According to GGA-PBEsol, CaCu2P2 (P4/nmm) has a density of electronic states g(E) within roughly 0.4 eV on either side of the Fermi level of 0.289 states/eV per atom.
At the LDA level, Sb at the Ge position (Sb_Ge) in Ge2SnTe4 (P-1) (substituted fraction x = 1/10) shows a density of electronic states g(E) within roughly 0.4 eV on either side of the Fermi level of 0.401 states/eV per atom.